crystal; space group; case; theory; result
C₃H₄CuN₃S; P2₁/c, no. 14; -; r2SCAN+rVV10; "bulk over shear modulus 2.11; longitudinal sound speed 4.12 km/s; transverse sound speed 2.22 km/s; mean sound speed 2.48 km/s; Debye temperature 345 K; minimum lattice thermal conductivity 1.0 W/(m K)"
STeTh; Pnma, no. 62; -; r2SCAN+rVV10; mean electron effective mass 0.73 m_e
Ca₂LuO₆Ru; P2₁/c, no. 14; -; DFT-r2SCAN; "gap slope with pressure -4.7 meV/GPa; computed gap slope with log volume 0.75 eV; computed least direct gap slope with log volume 0.86 eV; log moment slope with log volume 0.11; hydrostatic bulk modulus 160 GPa"
Al₂Ir₂NiTi₂V; P-4m2, no. 115; 193Ir Mössbauer spectrum; DFT-r2SCAN; mean isomer shift against Ir metal 1.05 mm/s
Ca₆NSSn₂; Fm-3m, no. 225; -; r2SCAN+rVV10; "electrons per atom (filled shells, S 3p) 5.4; band centre from the Fermi level (filled shells, S 3p) -3.82 eV"
Ta11Ru; Immm; -; DFT-r2SCAN; resistivity times mean free path along worst axis 9.26 ×10⁻¹⁶ Ω m²
NpO₄Pa; R-3m, no. 166; -; DFT-r2SCAN; "electron density of states mass 5.9 m_e; effective density of conduction states at 300 K 3.6e+20 per cm³; distance to the next conduction band of its spin 0.00 eV; hole mass 9.8 m_e; hole density of states mass 7.5 m_e; effective density of valence states at 300 K 5.1e+20 per cm³"
La₂PtRh₄Sb₃; P-4m2, no. 115; -; DFT-r2SCAN; "mean Bader basin volume (La) 21.3 Å³; mean Bader basin volume (Rh) 20.0 Å³; mean Bader basin volume (Pt) 21.8 Å³; mean Bader basin volume (Sb) 21.5 Å³"
O₄RuY; P2₁/c, no. 14; -; DFT-r2SCAN; computed least direct gap 0.80 eV
Mg₃Sc₂; P4/mmm, no. 123; -; DFT-r2SCAN; resistivity times mean free path along worst axis 67.0 ×10⁻¹⁶ Ω m²
F₃La; Pnma, no. 62; -; DFT-r2SCAN; "hole mass (along b) 4.5 m_e; hole mass (along c) 7.6 m_e; hole mass (along a) 10 m_e"
Co₃GaN; Pm-3m, no. 221; -; DFT-r2SCAN; "electrons per atom (filled shells, N 2p) 4.3; band centre from the Fermi level (filled shells, N 2p) -7.46 eV"
Fe₂La₃Sn₇; Cmmm, no. 65; -; DFT-r2SCAN; sizes of spin moments (with spin-orbit coupling, Fe) 2.45 μB
GePtSiSr; Cmcm, no. 63; -; DFT-r2SCAN; bulk modulus 90 GPa
AmMnSe₃; Cmcm, no. 63; -; DFT-r2SCAN; formation energy -1.28 eV/atom
CaO₆Ti₂Y; Pc, no. 7; -; DFT-HSE06; computed least direct gap 1.52 eV